InGaZnO4 (amorphous, low density, 4.75 g/cm³), O atom (bonded to 3 In and 1 Zn; 3.39 Å from the defect) at interstitial H (charge -1; as a hydroxyl; nearest metals Zn at 2.4 Å, In at 2.7 Å, In at 2.8 Å, Zn at 2.9 Å and In at 2.9 Å) | DFT-r2SCAN (remark: not checked against measurements; a learned potential made the glass; metals trap two of the electrons, and in HSE06 such forms are almost never as stable as charge +1; includes a lasting rearrangement of the glass; without the cell's charged background, about 0.2 eV higher per unit of positive charge; with the core hole its sign may differ) | initial-state contribution to the O 1s binding energy shift from the average over O atoms in the defect-free film -0.24 eV | O 1s binding energy shift in the initial-state approximation, relative to the same atom without the defect -0.54 eV